{"compound": "Ni15Sc6Si7", "space_group": "R3m, #160", "system": "temperature: 1000", "method": "PET-OMat, by classical dynamics", "mean linear thermal expansion coefficient from 300 to 1000 K by molecular dynamics with a universal interatomic potential [ppm/°C]": 14.0}